First-principles data

CAM-B3LYP run on Ca2SiSe4 [Cmmm] finished: computed band gap = 3.48 eV